DFT results

When LaGaSe₂ in Pm, monoclinic is calculated with DD-r2SCANH with spin-orbit coupling, the bandgap difference (lowest direct − fundamental, DD-r2SCANH) is 0.73 eV.